Calculated properties

compound	symmetry	theory	formation energy [eV per atom]
monoclinic Mg2Ti3SnO10	Cm	LDA	-3.06
hexagonal Sr3AlN3	P63/m	PBEsol	-0.92